Calculated properties

Formula & Space group & Method & Direction-averaged hole mass m$_h$ (harmonic mean) [m0] \\
\hline
AlAs$_5$Ga$_4$ & R3m, #160 & PBE+D3(BJ) & 0.090 \\